Simulation summary

compound, method, energy change from the start [eV]
"Si: silicon with 1 B and 1 C added, in charge state +1, structure f1f8c9", PBEsol, -0.15